Computed values

## monoclinic P21/c Hf0.5Zr0.5O2 with 3.12% cation-site Sr doping and 1.56% of O sites vacant for charge compensation, epitaxial constraint: polar phase (111), biaxial strain +2%, orientation of lowest energy for this phase, 1 SQS, Zr16Hf15SrO63
DFT-LDA results
remark: not checked against measurements
mean static k value at fixed strain: 19.6
static permittivity normal to the film at fixed strain, with its long axis at about 55° to the film's normal, its twofold axis at about 55° to the film's normal and the normal within its obtuse angle: 20.4
mean optical dielectric constant: 5.25
smallest principal value of ε_r^S (static): 16.7
second-largest principal static permittivity at constant strain: 20.6
maximum principal value of the clamped static dielectric tensor (constant strain): 21.4

## Ce-doped tetragonal HfO2 (P42/nmc) with 37.5% of the cation sites substituted, relaxed lattice parameters and positions (zero stress), one Hf20Ce12O64 SQS, no configurational averaging
r²SCAN+rVV10 results
remark: this method missed its lab check; the tetragonal cell is distorted, and is tetragonal only on average
mean static k value at fixed strain: 30.3
smallest principal value of ε_r^S (static): 24.9
second-largest principal static permittivity at constant strain: 32.3
maximum principal value of the clamped static dielectric tensor (constant strain): 33.6

## Pca2_1 Hf0.5Zr0.5O2:(Ga,Sc) with 6.25% Ga and 6.25% Sc on the cation sublattice and 3.12% charge-compensating V_O on the O sublattice, relaxed lattice parameters and positions (zero stress), one Hf14Zr14Ga2Sc2O62 SQS, no configurational averaging
HSE06 hybrid DFT results
remark: the polar phase is strongly distorted; a more distorted form of the stress-free polar phase is lower
mean static k value at fixed strain: 23.9
static k value along the long a-axis at fixed strain: 19.8
static dielectric constant along b at fixed strain: 24.0
static k value along the polar c axis at fixed strain: 27.8

## tetragonal (P42/nmc) Hf0.5Zr0.5O2 with Sc on 6.25% of the cation sites and compensating vacancies on 1.56% of the O sites, clamped to the polar phase's (001) plane at -2% biaxial strain, in its own lowest orientation, one quasi-random Hf15Zr15Sc2O63 cell
r²SCAN+rVV10 results
remark: this method missed its lab check
mean static k value at fixed strain: 40.1
out-of-plane static permittivity at fixed strain, fourfold axis in plane: 54.5
smallest principal value of ε_r^S (static): 18.8
second-largest principal static permittivity at constant strain: 45.3
maximum principal value of the clamped static dielectric tensor (constant strain): 56.1

## (Y, Ta) co-doped monoclinic Hf0.5Zr0.5O2 (P21/c) with 12.5% Y and 12.5% Ta on the cation sites, relaxed lattice parameters and positions (zero stress), one Hf12Zr12Y4Ta4O64 SQS, no configurational averaging
DFT (PBEsol) results
mean static k value at fixed strain: 20.2
smallest principal value of ε_r^S (static): 16.4
second-largest principal static permittivity at constant strain: 21.0
maximum principal value of the clamped static dielectric tensor (constant strain): 23.2

## HfO2 (polar orthorhombic Pca2₁) doped with Mg on 6.25% of the cation sublattice and charge-balanced by vacancies on 3.12% of O sites, relaxed lattice parameters and positions (zero stress), one Hf30Mg2O62 SQS, no configurational averaging
DFT-LDA results
mean static k value at fixed strain: 20.9
static k value along the long a-axis at fixed strain: 18.5
static dielectric constant along b at fixed strain: 22.1
static k value along the polar c axis at fixed strain: 22.2

## monoclinic P21/c ZrO2 with 3.12% cation-site Mg doping and 1.56% of O sites vacant for charge compensation, epitaxial constraint: polar phase (111), biaxial strain +3%, orientation of lowest energy for this phase, 1 SQS, Zr31MgO63
DFT (PBEsol) results
remark: not checked against measurements
mean static k value at fixed strain: 21.9
static permittivity normal to the film at fixed strain, with its long axis at about 55° to the film's normal, its twofold axis at about 55° to the film's normal and the normal within its obtuse angle: 21.6
mean optical dielectric constant: 5.35
smallest principal value of ε_r^S (static): 18.0
second-largest principal static permittivity at constant strain: 22.8
maximum principal value of the clamped static dielectric tensor (constant strain): 24.8

## Ga+Nb co-substituted ZrO2 with the tetragonal P42/nmc structure (cation-site fractions: 12.5% Ga, 12.5% Nb), relaxed lattice parameters and positions (zero stress), one Zr24Ga4Nb4O64 SQS, no configurational averaging
DFT-LDA results
remark: the same calculation in r2SCAN+rVV10 missed its lab check; the tetragonal cell is distorted, and is tetragonal only on average; the cell is held, and may deform if free; linear only in small fields
mean static k value at fixed strain: 38.6
smallest principal value of ε_r^S (static): 19.2
second-largest principal static permittivity at constant strain: 45.7
maximum principal value of the clamped static dielectric tensor (constant strain): 50.9

## Hf0.25Zr0.75O2 (polar orthorhombic Pca2₁) doped with Gd on 12.5% of the cation sublattice and charge-balanced by vacancies on 3.12% of O sites, relaxed lattice parameters and positions (zero stress), one Zr21Hf7Gd4O62 SQS, no configurational averaging
DFT (PBEsol) results
remark: the polar phase is strongly distorted; a more distorted form of the stress-free polar phase is lower; linear only in small fields
mean static k value at fixed strain: 30.8
static k value along the long a-axis at fixed strain: 23.7
static dielectric constant along b at fixed strain: 33.3
static k value along the polar c axis at fixed strain: 35.4

## polar Pca2₁ phase of Hf0.5Zr0.5O2 with 6.25 cat.% Al and 3.12 cat.% W, relaxed lattice parameters and positions (zero stress), one Zr15Hf14Al2WO64 SQS, no configurational averaging
r²SCAN+rVV10 results
mean static k value at fixed strain: 24.5
static k value along the long a-axis at fixed strain: 19.8
static dielectric constant along b at fixed strain: 26.6
static k value along the polar c axis at fixed strain: 27.0

## monoclinic P21/c ZrO2 with 6.25% cation-site Ca doping and 3.12% of O sites vacant for charge compensation, epitaxial constraint: polar phase (001), biaxial strain -2%, orientation of lowest energy for this phase, 1 SQS, Zr30Ca2O62
r²SCAN+rVV10 results
remark: not checked against measurements; the monoclinic phase is strongly distorted
mean static k value at fixed strain: 19.0
static ε_zz at fixed strain, z along the film normal, the long axis along z and the twofold axis normal to z: 16.5
mean optical dielectric constant: 4.75
smallest principal value of ε_r^S (static): 16.4
second-largest principal static permittivity at constant strain: 19.5
maximum principal value of the clamped static dielectric tensor (constant strain): 21.1

## anatase TiO2 with 1 Sn for Ti in 16 formula units, stress-free, space group P-4m2, the ideal anatase cell's axes a ≤ b, single domain at 0 K and fixed strain
r²SCAN+rVV10 with PBEsol's Born charges and ε∞ results
remark: this method missed its lab check
mean zero-frequency dielectric permittivity ε(0): 45.8
total (electronic + ionic) dielectric constant along a: 55.8
static permittivity in the b direction: 55.8
static permittivity parallel to the c axis: 25.8

## charge-compensated La-doped tetragonal Hf0.5Zr0.5O2 (P42/nmc) with La on 6.25% of cation sites and vacancies on 1.56% of O sites, epitaxial constraint: polar phase (111), biaxial strain -3%, orientation of lowest energy for this phase, 1 SQS, Hf15Zr15La2O63
DFT-LDA results
remark: the same calculation in r2SCAN+rVV10 missed its lab check; the tetragonal cell is distorted, and is tetragonal only on average; functionals disagree widely
mean static k value at fixed strain: 84.3
static ε^S_33 in the film frame, fourfold axis at ~55° to the film normal: 159.4
smallest principal value of ε_r^S (static): 18.2
second-largest principal static permittivity at constant strain: 27.7
maximum principal value of the clamped static dielectric tensor (constant strain): 207.1

## P42/nmc-phase HfO2 with 6.25% La cation substitution, charge-compensated by vacancies on 1.56% of O sites, plus uncompensated vacancies on another 1.56% of O sites, relaxed lattice parameters and positions (zero stress), one Hf30La2O62 SQS, no configurational averaging
r2SCAN meta-GGA results
remark: the same calculation in r2SCAN+rVV10 missed its lab check; the tetragonal cell is distorted, and is tetragonal only on average
mean static k value at fixed strain: 32.6
smallest principal value of ε_r^S (static): 26.2
second-largest principal static permittivity at constant strain: 31.8
maximum principal value of the clamped static dielectric tensor (constant strain): 39.7

## Ce-alloyed polar Pca2₁ ZrO2 with Ce on 6.25% of cation sites, (111) film, in-plane biaxial strain +1%, a single quasi-random Zr30Ce2O64 configuration
DFT-LDA results
remark: not checked against measurements
mean static k value at fixed strain: 27.0
ε_zz^S (static, z along the film normal): 26.5
mean optical dielectric constant: 5.65
static k value along the long a-axis at fixed strain: 22.9
static dielectric constant along b at fixed strain: 29.1
static k value along the polar c axis at fixed strain: 29.1

## charge-compensated Ca-doped tetragonal HfO2 (P42/nmc) with Ca on 3.12% of cation sites and vacancies on 1.56% of O sites, epitaxial constraint: polar phase (001), biaxial strain -1%, orientation of lowest energy for this phase, 1 SQS, Hf31CaO63
r2SCAN meta-GGA results
remark: the same calculation in r2SCAN+rVV10 missed its lab check; the tetragonal cell is distorted, and is tetragonal only on average; linear only in small fields; functionals disagree widely
mean static k value at fixed strain: 29.4
out-of-plane static permittivity at fixed strain, fourfold axis in plane: 36.8
smallest principal value of ε_r^S (static): 20.7
second-largest principal static permittivity at constant strain: 28.3
maximum principal value of the clamped static dielectric tensor (constant strain): 39.2

## Y+V co-substituted ZrO2 with the tetragonal P42/nmc structure (cation-site fractions: 3.12% Y, 3.12% V), relaxed lattice parameters and positions (zero stress), one Zr30YVO64 SQS, no configurational averaging
r2SCAN meta-GGA results
remark: the same calculation in r2SCAN+rVV10 missed its lab check
mean static k value at fixed strain: 46.3
smallest principal value of ε_r^S (static): 20.2
second-largest principal static permittivity at constant strain: 58.2
maximum principal value of the clamped static dielectric tensor (constant strain): 60.4

## monoclinic P21/c HfO2 with 6.25% cation-site Er doping and 1.56% of O sites vacant for charge compensation, epitaxial constraint: polar phase (001), biaxial strain -2%, orientation of lowest energy for this phase, 1 SQS, Hf30Er2O63
r2SCAN meta-GGA results
remark: not checked against measurements
mean static k value at fixed strain: 16.5
static ε_zz at fixed strain, z along the film normal, the long axis along z and the twofold axis normal to z: 14.6
mean optical dielectric constant: 4.52
smallest principal value of ε_r^S (static): 14.2
second-largest principal static permittivity at constant strain: 17.4
maximum principal value of the clamped static dielectric tensor (constant strain): 18.0

## monoclinic (P21/c) Hf0.25Zr0.75O2 with Ce on 3.12% of the cation sites, stress-free, one quasi-random Zr24Hf7CeO64 cell
r2SCAN meta-GGA results
mean static k value at fixed strain: 20.0
smallest principal value of ε_r^S (static): 16.6
second-largest principal static permittivity at constant strain: 20.8
maximum principal value of the clamped static dielectric tensor (constant strain): 22.6

## perovskite SrTiO3 with 4 Ca for Sr in 8 formula units, one quasi-random cell, (001) film at -2% biaxial strain, space group P42mc, pseudocubic axes a ≤ b, single domain at 0 K and fixed strain
r²SCAN+rVV10 with PBEsol's Born charges and ε∞ results
remark: this method missed its lab check; the perovskite cell's tilts and polarity may come from its cation order; a very soft mode makes the permittivity uncertain normal to the film; for one orientation of the dopants; the cell is polar, so this may be a frozen ferroelectric's response; omits the quantum motion that keeps real SrTiO3 non-polar
mean zero-frequency dielectric permittivity ε(0): 55.4
static out-of-plane permittivity: 36.6
total (electronic + ionic) dielectric constant along a: 64.8
static permittivity in the b direction: 64.8
static permittivity parallel to the c axis: 36.6

## Si-alloyed polar Pca2₁ HfO2 with Si on 6.25% of cation sites, (111) film, in-plane biaxial strain -2%, a single quasi-random Hf30Si2O64 configuration
r2SCAN meta-GGA results
remark: not checked against measurements
mean static k value at fixed strain: 23.7
ε_zz^S (static, z along the film normal): 25.2
mean optical dielectric constant: 4.62
static k value along the long a-axis at fixed strain: 18.3
static dielectric constant along b at fixed strain: 24.8
static k value along the polar c axis at fixed strain: 28.1

## perovskite SrTiO3 with 1 Sr replaced by La and 1 Ti by Al in a supercell of 4 formula units, lowest-energy config. found, film: (001), biaxial strain: -2%, SG P2, axes: pseudocubic with a ≤ b, single domain, const. strain, T = 0 K
r²SCAN+rVV10 with PBEsol's Born charges and ε∞ results
remark: this method missed its lab check; for one orientation of the dopants; omits the quantum motion that keeps real SrTiO3 non-polar
mean zero-frequency dielectric permittivity ε(0): 73.3
static out-of-plane permittivity: 84.1
total (electronic + ionic) dielectric constant along a: 54.2
static permittivity in the b direction: 81.7
static permittivity parallel to the c axis: 84.1

## monoclinic P21/c Hf0.25Zr0.75O2 with 12.5% cation-site Y doping and 3.12% of O sites vacant for charge compensation, relaxed lattice parameters and positions (zero stress), one Zr21Hf7Y4O62 SQS, no configurational averaging
HSE06 hybrid DFT results
mean static k value at fixed strain: 18.4
smallest principal value of ε_r^S (static): 16.1
second-largest principal static permittivity at constant strain: 18.8
maximum principal value of the clamped static dielectric tensor (constant strain): 20.3

## charge-compensated Ca-doped tetragonal Hf0.5Zr0.5O2 (P42/nmc) with Ca on 3.12% of cation sites and vacancies on 1.56% of O sites, epitaxial constraint: polar phase (111), biaxial strain -1%, orientation of lowest energy for this phase, 1 SQS, Zr16Hf15CaO63
DFT-LDA results
remark: the same calculation in r2SCAN+rVV10 missed its lab check; the tetragonal cell is distorted, and is tetragonal only on average
mean static k value at fixed strain: 30.0
static ε^S_33 in the film frame, fourfold axis at ~55° to the film normal: 29.6
smallest principal value of ε_r^S (static): 22.3
second-largest principal static permittivity at constant strain: 30.9
maximum principal value of the clamped static dielectric tensor (constant strain): 36.8

## monoclinic (P21/c) Hf0.5Zr0.5O2 with Al on 3.12% and Sc on 3.12% of cation sites and compensating vacancies on 1.56% of O sites, relaxed lattice parameters and positions (zero stress), one Hf15Zr15AlScO63 SQS, no configurational averaging
DFT-LDA results
mean static k value at fixed strain: 18.5
smallest principal value of ε_r^S (static): 15.5
second-largest principal static permittivity at constant strain: 19.4
maximum principal value of the clamped static dielectric tensor (constant strain): 20.7

## tetragonal P42/nmc phase of Hf0.5Zr0.5O2 with La (6.25% of cation sites) and Ge (3.12% of cation sites), charge-balanced by vacancies on 1.56% of the O sublattice, relaxed lattice parameters and positions (zero stress), one Zr15Hf14La2GeO63 SQS, no configurational averaging
DFT-LDA results
remark: the same calculation in r2SCAN+rVV10 missed its lab check
mean static k value at fixed strain: 35.1
smallest principal value of ε_r^S (static): 23.6
second-largest principal static permittivity at constant strain: 39.2
maximum principal value of the clamped static dielectric tensor (constant strain): 42.5

## charge-compensated Gd-doped tetragonal ZrO2 (P42/nmc) with Gd on 6.25% of cation sites and vacancies on 1.56% of O sites, epitaxial constraint: polar phase (001), biaxial strain -1%, orientation of lowest energy for this phase, 1 SQS, Zr30Gd2O63
r²SCAN+rVV10 results
remark: this method missed its lab check
mean static k value at fixed strain: 39.7
out-of-plane static permittivity at fixed strain, fourfold axis in plane: 50.9
smallest principal value of ε_r^S (static): 20.7
second-largest principal static permittivity at constant strain: 45.3
maximum principal value of the clamped static dielectric tensor (constant strain): 53.1

## (La, Al) co-doped Ruddlesden-Popper Sr3Ti2O7 (1 La on Sr sites and 1 Al on Ti sites per 2 formula units), lowest arrangement found, stress-free, space group Pm, the ideal Ruddlesden-Popper cell's axes a ≤ b, single domain at 0 K and fixed strain
DFT (PBEsol) results
remark: the same calculation in r2SCAN+rVV10 missed its lab check; functionals disagree on whether it's polar; the cell is polar, so this may be a frozen ferroelectric's response
mean zero-frequency dielectric permittivity ε(0): 60.3
total (electronic + ionic) dielectric constant along a: 74.8
static permittivity in the b direction: 74.8
static permittivity parallel to the c axis: 31.4

## Si-substituted anatase TiO2 (1 Si on Ti sites per 8 formula units), epitaxial (001) film at -2% misfit strain, P-42m symmetry, undistorted anatase axes with a ≤ b, single-domain state at 0 K, strain held fixed
r²SCAN+rVV10 with PBEsol's Born charges and ε∞ results
remark: this method missed its lab check; its symmetry isn't settled
mean zero-frequency dielectric permittivity ε(0): 29.7
static out-of-plane permittivity: 25.6
total (electronic + ionic) dielectric constant along a: 31.8
static permittivity in the b direction: 31.8
static permittivity parallel to the c axis: 25.6

## perovskite-phase SrTiO3 with Ba occupying 3 of the Sr sites in 4 formula units, minimum-energy configuration among those sampled, fully optimized, Pm symmetry, a ≤ b ≤ c in pseudocubic notation, monodomain, clamped-cell response at 0 K
DFT-LDA results
remark: the same calculation in r2SCAN+rVV10 missed its lab check; a lower form of the perovskite cell exists; functionals disagree over twofold along one direction; the cell is polar, so this may be a frozen ferroelectric's response; omits the quantum motion that keeps real SrTiO3 non-polar
mean zero-frequency dielectric permittivity ε(0): 157
total (electronic + ionic) dielectric constant along a: 227
static permittivity in the b direction: 122
static permittivity parallel to the c axis: 122

## Sr2TiO4 in the Ruddlesden-Popper structure, single-domain (001) film, -2% epitaxial strain, I4/mmm phase, parent Ruddlesden-Popper axes a ≤ b, T = 0 K, fixed strain
DFT-LDA results
remark: the same calculation in r2SCAN+rVV10 missed its lab check
mean zero-frequency dielectric permittivity ε(0): 35.3
static out-of-plane permittivity: 21.6
total (electronic + ionic) dielectric constant along a: 42.2
static permittivity in the b direction: 42.2
static permittivity parallel to the c axis: 21.6

## polar Pca2₁ orthorhombic ZrO2, film orientation (001), biaxial strain ε = +3%
r²SCAN+rVV10 results
remark: not checked against measurements
mean static k value at fixed strain: 29.1
ε_zz^S (static, z along the film normal): 30.0
mean optical dielectric constant: 5.04
static k value along the long a-axis at fixed strain: 22.4
static dielectric constant along b at fixed strain: 34.8
static k value along the polar c axis at fixed strain: 30.0